Computed values

When fcc Cu is calculated with r²SCAN, the states at the Fermi level is 0.28 per eV per atom.
When CaPd3As2 [C2/m] is calculated with r²SCAN, the states at the Fermi level is 0.40 per eV per atom.
We ran r2SCAN+rVV10 on In3Se4 [#166] and found that its states at the Fermi level is 0.14 per eV per atom.
When La2ScAgO [P4/mmm] is calculated with r²SCAN, the states at the Fermi level is 0.90 per eV per atom.